First-principles data

Crystal; Space group; System; Method; E_PBE − E_PBE(lower structure in the trial's report) [meV per atom]
Pd6Y2B; P4/mmm, #123; compare: structure; PBE against the same structure; 44
α-LaB3O6; -; compare: structure; PBE against the same structure; -13